* PbGe2Si5 [Pmm2, #25]: GFN1-xTB (tight binding) atomic volume 25 Å3/atom